ordered SrNa2Se1.5S0.5 [Cm]; PBEsol+D3(BJ); electron effective mass: 0.23 m_e
CdHgZn6Te3Se5 [Cm]; DFT-PBEsol (remark: doubtful: the gap is so narrow that the bands may be inverted); electron effective mass: 0.05 m_e